Simulation summary

formation of [As(C$_{6}$H$_{4}$O$_{2}$)(OH)] from [As(OH)$_{3}$] and C$_{6}$H$_{6}$O$_{2}$ in aqueous solution with release of 2 H$_{2}$O, ligand, in any protonation state: catecholate
functional: ωB97M-V/C-PCM//B3LYP-D4 with no outer waters
remark: not checked against measurements, and ωB97M-V/SMD's mean absolute error on binding constants is 8.1 log units
decimal logarithm of the equilibrium constant K at 25 °C: 0.5

aqueous equilibrium [WO2(O2)(OH)]⁻ + H2O2 ⇌ [WO(O2)2(OH)(H2O)]⁻, ligand, in any protonation state: peroxide
functional: ωB97M-V/SMD//B3LYP-D4 with no outer waters
remark: not checked against measurements, and ωB97M-V/SMD's mean absolute error on binding constants is 8.1 log units
decimal logarithm of the equilibrium constant K at 25 °C: 5.1
standard reaction Gibbs energy at 25 °C: -29.3 kJ mol⁻¹

solution-phase exchange [MoO$_{3}$(OH)]⁻ + C$_{2}$H$_{4}$O$_{2}$ ⇄ [MoO$_{3}$(C$_{2}$H$_{3}$O$_{2}$)]⁻ + H$_{2}$O (solvent: water), ligand, in any protonation state: acetate
functional: ωB97M-V/C-PCM//B3LYP-D4 with no outer waters
remark: not checked against measurements, and ωB97M-V/SMD's mean absolute error on binding constants is 8.1 log units
decimal logarithm of the equilibrium constant K at 25 °C: -1.2

aqueous-phase ligand substitution step [Sn(OH)$_{6}$]²⁻ + H$_{3}$PO$_{4}$ ⇄ [Sn(HPO$_{4}$)(OH)$_{4}$(H$_{2}$O)]²⁻ + H$_{2}$O, ligand, in any protonation state: phosphate
functional: ωB97M-V/SMD//B3LYP-D4 with 12 explicit outer waters plus a DLPNO-CCSD(T) correction found without them
remark: not checked against measurements, and ωB97M-V/SMD's mean absolute error on binding constants is 1.8 log units
decimal logarithm of the equilibrium constant K at 25 °C: 10.7

the aqueous equilibrium [MoO2(OH)2(H2O)] + C6H5NO2 ⇌ [MoO2(C6H4NO2)(OH)(H2O)] + H2O, ligand, in any protonation state: picolinate
functional: ωB97M-V/SMD//B3LYP-D4 with no outer waters
remark: not checked against measurements, and ωB97M-V/SMD's mean absolute error on binding constants is 8.1 log units
decimal logarithm of the equilibrium constant K at 25 °C: 5.2
standard reaction Gibbs energy at 25 °C: -29.5 kJ mol⁻¹

formation of [Ta(C$_{3}$H$_{2}$O$_{4}$)(OH)$_{3}$(H$_{2}$O)] from [TaO(OH)$_{3}$(H$_{2}$O)$_{2}$] and C$_{3}$H$_{4}$O$_{4}$ in aqueous solution with release of 2 H$_{2}$O, ligand, in any protonation state: malonate
functional: ωB97M-V/SMD//B3LYP-D4 with 12 explicit outer waters
remark: not checked against measurements, and ωB97M-V/SMD's mean absolute error on binding constants is 1.8 log units
decimal logarithm of the equilibrium constant K at 25 °C: 5.0
standard reaction Gibbs energy at 25 °C: -28.4 kJ mol⁻¹

the aqueous equilibrium [MoO2F3(OH)]²⁻ + HF ⇌ [MoO2F4]²⁻ + H2O
functional: LC-ωPBE-D3(BJ)/SMD//B3LYP-D4 with no outer waters
remark: not checked against measurements, and ωB97M-V/SMD's mean absolute error on binding constants is 8.1 log units
decimal logarithm of the equilibrium constant K at 25 °C: 8.5

complexation of aqueous [Zr(OH)$_{4}$(H$_{2}$O)$_{2}$] by H$_{4}$SiO$_{4}$ to form [Zr(H$_{3}$SiO$_{4}$)(OH)$_{3}$(H$_{2}$O)$_{2}$] with loss of H$_{2}$O, ligand, in any protonation state: silicate
functional: ωB97M-V/SMD//B3LYP-D4 with 12 explicit outer waters plus a DLPNO-CCSD(T) correction found without them
remark: not checked against measurements, and ωB97M-V/SMD's mean absolute error on binding constants is 1.8 log units
decimal logarithm of the equilibrium constant K at 25 °C: 5.2